DFT results

1. single Cu atom on freestanding 1H-MoTe₂ monolayer with an Te divacancy formed by removing the top and bottom Te atoms of one column: HSE06+rVV10 on r2SCAN+rVV10 geometries (remark: not checked against measurements; leaving the opening costs more) Eb for penetration through the sheet, from the landing site 0.86 eV
2. In₂O₃ (amorphous), O atom (bonded to 4 In at 2.10 to 2.37 Å), pristine, quenched model 3: r2SCAN with semicore states (remark: such values missed their lab check; a learned potential made the glass) electric quadrupole coupling constant C_Q of the O-17 nucleus -2.95 MHz
3. amorphous In-Ga oxide (In:Ga = 2:1), hydroxyl's O at interstitial H (charge -1; with two electrons trapped on metals): LAK ΔSCF on r2SCAN geometries (remark: a learned potential made the glass; without the cell's charged background, about 0.2 eV higher per unit of positive charge; some sites may ionize in a larger cell; some sites aren't minima in HSE06; some sites include a lasting rearrangement of the glass; most sites are probably less stable than at charge +1) mean O 1s core-level binding-energy shift over 8 sites (relative to the O mean in the defect-free film) 1.29 eV, O 1s core-level binding energy shift relative to the O average in the defect-free film (minimum over 8 sites) 0.30 eV, O 1s core-level binding energy shift relative to the O average in the defect-free film (maximum over 8 sites) 2.20 eV
4. 2H-WS₂, gold in an interstitial position (Auᵢ): HSE06 nearest-neighbour distance dNN of Au (neighbour: S), charge +1 2.19 Å, nearest-neighbour distance dNN of Au (neighbour: S), charge 0 2.54 Å, nearest-neighbour distance dNN of Au (neighbour: S), charge -1 2.53 Å
5. an extra Ir atom in amorphous Ru50Ti50, relaxed from the largest voids, mean over sites: RPBE on r2SCAN geometries (remark: not checked against measurements; a learned potential made the glass) dissolution energy relative to bulk Ir -0.90 eV, E_sol at the saddle point of the easiest hop, referenced to bulk Ir 0.31 eV
6. reaction 1/2 [RhCl(PF3)2]2(g) + 1/10 Si2H6(g) → Rh(s) + 2 PF3(g) + 1/5 SiCl2(g) + 3/5 HCl(g): optB88-vdW//rev-vdW-DF2 (remark: this method missed its lab check, putting depositions too far uphill) ZPE-uncorrected reaction energy (electronic energies only) 1.07 eV, thermodynamic driving force as ΔG of reaction at 200 °C, each gas at 1 bar -0.74 eV, thermodynamic driving force as ΔG of reaction at 300 °C, each gas at 1 bar -1.09 eV, thermodynamic driving force as ΔG of reaction at 400 °C, each gas at 1 bar -1.42 eV
7. β-Ga₂O₃(010), hydroxylated, terminal OH 5.8 nm⁻², bridging OH 5.8 nm⁻², reaction O-H* + (O)2GaMe* → (O)3Ga* + CH4 (later ligand exchange; following O-H* + GaMe3 → O-GaMe2* + CH4 and then O-H* + O-GaMe2* → (O)2GaMe* + CH4; the grafted Ga is bonded to two O and two OH of the surface), surface cell area 1.37 nm²: rev-vdW-DF2//r2SCAN+rVV10 (remark: r2SCAN+rVV10 missed its lab check on barriers) activation energy barrier (Ea) 1.56 eV, ΔE‡_rev (adsorbed products) 1.23 eV
8. free-standing brookite TiO₂(111) slab with 2 cation layers, hkl relative to a 9.2 Å × 5.4 Å × 5.1 Å cell, unpassivated: r2SCAN+rVV10 (remark: not checked against measurements) average metal–oxygen bond distance for O bonded to 2 cations on the side with the higher vacuum level 1.83 Å, mean atoms-in-molecules (AIM) charge per O atom bonded to 2 cations at the face whose vacuum level lies higher -1.05 e, average metal–oxygen bond distance for O bonded to 3 cations on the side with the higher vacuum level 1.97 Å, mean atoms-in-molecules (AIM) charge per O atom bonded to 3 cations at the face whose vacuum level lies higher -1.19 e, average metal–oxygen bond distance for O bonded to 4 cations on the side with the higher vacuum level 2.06 Å, mean atoms-in-molecules (AIM) charge per O atom bonded to 4 cations at the face whose vacuum level lies higher -1.23 e
9. step N₂H₄* + F* → NH₂NH* + HF* on Ir(111) with a preadsorbed F coverage of 7.8 nm⁻², 1.03 nm² surface supercell: optB88-vdW//rev-vdW-DF2 (remark: the same calculation in rev-vdW-DF2 missed its lab check on clean surfaces' barriers; a lower minimum lies just before the saddle) Ea relative to separately adsorbed reactants 0.56 eV
10. otherwise H-covered 4H-SiC(0001̄), reaction C3H8(g) → CH(CH3)2* + H* (dissociative adsorption) at two neighbouring top atoms (bare C and bare C), surface cell area 0.98 nm²: rev-vdW-DF2//r2SCAN+rVV10 (remark: not checked against measurements) E_ads before reaction (negative = bound) -0.31 eV, ΔE_rxn from the separated reactants to the product -3.08 eV
11. SiH₄(ads) → SiH₃(ads) + H(ads) on Mo(110) at a Cl precoverage of 5.3 nm⁻², 1.12 nm² surface supercell: r2SCAN+rVV10//rev-vdW-DF2 (remark: not checked against measurements; the layer rearranges into a higher form than its reference, and a lower one may exist; it may split as it lands) ΔE_rxn (species adsorbed separately) -0.54 eV
12. amorphous 1:2:1 indium-gallium-zinc oxide, Zn atom (bonded to 4 O at 1.94 to 2.02 Å), pristine, quenched model 3: LAK on r2SCAN geometries (remark: such values missed their lab check; a learned potential made the glass; the sign means little, as η is near 1) ⁶⁷Zn quadrupole coupling constant (C_Q) -15.9 MHz
13. NH₂/NH₃-terminated GaN(0001) (3:1 ratio, all surface Ga atoms capped), band of the wag of NH2 bonded to Ga (mixed with the torsion of NH3 bonded to Ga; the 2nd highest in wavenumber of 3 such; 3 modes per cell), 1.0 nm² supercell: r2SCAN+rVV10 (remark: the slab has an unscreened polarization field) intensity-weighted average harmonic wavenumber 636 cm^-1, ω_harm (D in place of H) 459 cm^-1
14. gaseous RuF(CO)2, name: dicarbonylfluororuthenium: binary-encounter-Bethe (BEB) theory on Hartree-Fock orbitals with an ωB97M-V threshold (remark: not checked against measurements; Hartree-Fock's electronic state may differ from DFT's) total electron impact ionisation cross-section at 70 eV 9.98 Å², total electron impact ionisation cross-section at 100 eV 10.4 Å², total electron impact ionisation cross-section at 200 eV 9.17 Å², total electron impact ionisation cross-section at 500 eV 5.86 Å², total electron impact ionisation cross-section at 1000 eV 3.68 Å²
15. dissociation of adsorbed H₂ into 2 adsorbed H atoms on Ru(0001) at an O precoverage of 11.8 nm⁻², 1.02 nm² surface supercell: optB88-vdW//rev-vdW-DF2 (remark: the same calculation in rev-vdW-DF2 missed its lab check on clean surfaces' barriers; it binds differently on the clean surface) transition-state destabilisation relative to the clean surface, both energies referenced to the gas (positive = less stable) 0.69 eV
16. a-SiCN:H (21 at.% H, Si₄₆N₃₂C₂₆H₂₈), one HCl molecule: rev-vdW-DF2 on r2SCAN+rVV10 geometries (remark: not checked against measurements; the glass is a bond-switching model; for the intact gas, which may also react with the glass; may be too low, as a cell with no path isn't counted) barrier to permeation (highest point of the easiest path through the glass, relative to the free gas, median from one cell) 0.90 eV
17. the aqueous cleavage of the Si-Ge bond of Si(GeH3)(OH)2-GeH3 (a cluster model of SiGe) by acid hydrolysis with H3O⁺, 3 further explicit waters, etchant at 1 mol/L, direct path with no adduct: ωB97M-V/C-PCM//B3LYP-D4 (remark: this method missed its lab check; in ωB97M-V/SMD it lies below a neighboring minimum, so is no barrier from that side; probably too high, as the hydronium must stay beside the bond) ΔG(TS2, 2 H transfers) vs. separated reactants at 25 °C 117.8 kJ/mol
18. electron-impact dissociative attachment of TeH(SiH₃) gas forming Te(SiH₃) and H⁻: CCSD(T)//ωB97X-D3(BJ) (remark: not checked against measurements) thermochemical threshold Eth(0 K) 1.99 eV
19. methylated a-SiO₂ (SiOCH model) with 2.8 Si-CH₃ and 1.4 OH per nm², reaction O-H* + Ru(chd)(CO)3 → O-Ru(CO)3(chd·H)* (Ru(chd)(CO)3 = tricarbonyl(1,3-cyclohexadiene)ruthenium), 1.45 nm² surface unit cell: ωB97M-V//r2SCAN+rVV10 (remark: r2SCAN+rVV10 missed its lab check on barriers; one patch of a glass that a learned potential made; the slab may have a lower form) reaction barrier from the adsorbed state 1.26 eV, apparent barrier (transition state vs. separated reactants) 0.56 eV
20. Ga₃PdSr (Cmcm), at the r2SCAN equilibrium geometry, lattice constants ordered c < a < b: r2SCAN areal ballistic conductance for transport normal to the (001) plane 0.375 ×10¹⁵ S/m², areal ballistic conductance for transport normal to the (100) plane 0.360 ×10¹⁵ S/m², areal ballistic conductance for transport normal to the (010) plane 0.290 ×10¹⁵ S/m², areal ballistic conductance for transport normal to the (110) plane 0.352 ×10¹⁵ S/m², areal ballistic conductance for transport normal to the (101) plane 0.369 ×10¹⁵ S/m², areal ballistic conductance for transport normal to the (011) plane 0.365 ×10¹⁵ S/m²
21. TiC (Fm3̄m), vacancy-mediated migration of silver, substituting for C, as a complex with a vacant C site: optB86b-vdW on r2SCAN geometries (remark: not checked against measurements; activation energies built on it missed their lab check) activation energy for migration in three dimensions 3.04 eV, maximum saddle-point energy of the dopant-moving jumps, with the lowest dopant–vacancy pair as zero 1.74 eV
22. an extra Al atom in amorphous Y2O3, charge +3, mean over cells: RPA on r2SCAN's orbitals (remark: not checked against measurements; a learned potential made the glass; may be too low, as a lower state was found; from 1 of 2 cells) ΔEm relative to r2SCAN for migration 10 Å from the lowest site 0.06 eV
23. interstitial H in non-crystalline In-Zn oxide of metal ratio In:Zn = 1:5, 150-atom supercell, sample 3: HSE06 + transition-state theory with r2SCAN prefactors (remark: a learned potential made the glass; the activation energy is too high, to judge by measurements) log10 of the defect diffusion coefficient in cm²/s for charge state +1 at 100 °C -16.7, log10 of the defect diffusion coefficient in cm²/s for charge state +1 at 200 °C -13.4, log10 of the defect diffusion coefficient in cm²/s for charge state +1 at 300 °C -11.3, log10 of the defect diffusion coefficient in cm²/s for charge state +1 at 400 °C -9.8
24. C (Fd3̄m), single vacancy adjacent to hydrogen in an interstitial position (V_{C}–Hᵢ), charge -2, spin 1/2, about Cs symmetry, nucleus: C with 3 C at 1.48 to 1.51 Å, with the most spin, mean of 2 alike: r2SCAN on HSE06 geometries (remark: in a test radical the isotropic part was over 25% off the all-electron value) isotropic ¹³C hyperfine coupling constant 200 MHz, ¹³C anisotropic hyperfine parameter b (A∥ = a + 2b) 42.3 MHz
25. β-Si₃N₄(0001) with 6.0 NH₂/nm² and 6.0 NH/nm², band of the O-C stretch of CH3 bonded to O (one mode per cell) at the reacting site after the step N-H* + Hf(MeCp)2Me(OMe) → N-Hf(MeCp)2(OMe)* + CH4, 1.5 nm² supercell: r2SCAN+rVV10 (remark: the product may have lower forms) avg. bond length (stretching bonds) 1.397 Å, Cartesian IFC between the bonded atoms in the bond direction 22.6 eV/Å², fraction of the band's vibrational character from the assigned motion 71 %
26. amorphous 2:1:1 indium-gallium-zinc oxide, O atom (bonded to 3 In and 1 Ga; 3.40 Å from the defect) at an O vacancy holding one H (charge +1; as H on metal; the missing O was bonded to 3 In and 1 Zn; nearest metals In at 1.9 Å, In at 2.2 Å, In at 2.3 Å, Ga at 3.5 Å and Zn at 3.5 Å): LAK on r2SCAN geometries (remark: such values missed their lab check; a learned potential made the glass; includes a lasting rearrangement of the glass) electric quadrupole coupling constant C_Q of the O-17 nucleus -2.42 MHz
27. clean Ge(001)-2×1 with −3.0% in-plane biaxial strain, reaction BH3(g) → BH2* + H* (dissociative adsorption) at the two atoms of one dimer (bare Ge and bare Ge), surface cell area 2.41 nm²: transition-state theory on HSE06-D3(BJ)//r2SCAN+rVV10 (remark: r2SCAN+rVV10 missed its lab check on barriers) log10 of the rate coefficient in s⁻¹ for crossing the barrier out of the adsorbed state at 300 °C 12.0, log10 of the rate coefficient in s⁻¹ for crossing the barrier out of the adsorbed state at 400 °C 12.2, log10 of the rate coefficient in s⁻¹ for crossing the barrier out of the adsorbed state at 500 °C 12.3
28. gas-phase dissociation Zr(OiPr)3⁺ → Zr(OiPr)2 + OiPr⁺ (rearranged): ωB97M-V//ωB97X-D3(BJ) (remark: not checked against measurements; a ground state's spin is unsure; spin-contaminated) ΔE_diss(0 K) 5.13 eV
29. pseudomorphic Ni/Cu(100), 1 monolayer: r2SCAN+rVV10 Φ 4.90 eV, shortest interfacial bond length to substrate Cu 2.48 Å, mean Bader charge per first-layer atom -0.01 e, magnitude of the Hirshfeld spin moment per top-layer atom 0.83 Bohr magnetons, d-band center (εd) of the topmost layer relative to EF -1.62 eV
30. amorphous InGaZnO4 of low density (5.53 g/cm³), O atom (bonded to 2 In and 1 Zn; 3.18 Å from the defect) at interstitial H (charge +1; as a hydroxyl; nearest metals Zn at 2.3 Å, Ga at 2.5 Å, In at 2.6 Å, Zn at 2.8 Å and In at 2.9 Å): r2SCAN (remark: not checked against measurements; a learned potential made the glass; without the cell's charged background, about 0.2 eV higher per unit of positive charge; with the core hole its sign may differ) O 1s XPS binding energy shift (initial-state approximation) referenced to the mean of all O sites in the defect-free film 0.03 eV, initial-state ΔBE(O 1s) vs. the same atom without the defect -0.05 eV
31. B4 ZnO, zinc-site copper adjacent to oxygen-site fluorine (Cu_{Zn}–F_{O}), charge +1, Cs symmetry, local vibrational mode: the highest of 2, in a phonon gap: r2SCAN (remark: its lab check passed, but had no case like this) ω_harm 295 cm^-1
32. m-HfO₂, hafnium-site magnesium adjacent to hydrogen in an interstitial position (Mg_{Hf}–Hᵢ), charge 0, spin 1/2, about C1 symmetry, nucleus: O with 3 Hf at 2.08 to 2.15 Å and 1 O at 2.34 Å, 2.34 Å from the atom with the most spin: HSE06 (remark: this charge is never the stable one) ¹⁷O isotropic hyperfine coupling constant -40.7 MHz, axial component of the ¹⁷O hyperfine tensor, (A∥ − A_iso)/2 -39.0 MHz, eQV_zz/h at the ¹⁷O nucleus -3.33 MHz, quadrupolar asymmetry parameter ηQ 0.37, Voronoi spin population of the atom 0.234 electrons, site-projected net spin of s character (PAW sphere) 0.007 electrons